Simulation summary

According to PBE, La<sub>2</sub>Cu<sub>2</sub>Pb (P4/mbm) has a theoretical E<sub>g</sub> of 0.0 eV.
According to r2SCAN+rVV10, YPtSi (Pnma) has a volumetric mass density of 9.36 g/cm3, an energy above the convex hull of competing phases of 8 meV per atom, a cohesive energy of 6.38 eV atom⁻¹ and an electronic DOS g(E<sub>F</sub>) of 0.40 per eV per atom.
At the r2SCAN level, Cu<sub>3</sub>AgZn<sub>4</sub> (Im-3m) shows a magnetic moment of 0.0 μ_B/atom.
According to r2SCAN+rVV10, Rb<sub>2</sub>Ac<sub>3</sub>AsS<sub>4</sub> (P6<sub>3</sub>/mmc) has a volumetric mass density of 5.35 g/cm3, an energy above the convex hull of competing phases of 39 meV per atom and a cohesive energy of 4.92 eV atom⁻¹.
According to r2SCAN, LaAlGe (Cmcm) has a volumetric mass density of 5.72 g/cm3, a cohesive energy of 4.49 eV atom⁻¹ and an electronic DOS g(E<sub>F</sub>) of 0.334 per eV per atom.
According to r2SCAN, Pa<sub>2</sub>O<sub>5</sub> (Cmmm) has a volume of 19 Å³ per atom.
According to r2SCAN, KTaSiO<sub>5</sub> (P-3m1) has a volume of 14 Å³ per atom.
According to HSE06, Li<sub>2</sub>MgZnP<sub>2</sub> (R3m) has a volume of 17 Å³ per atom.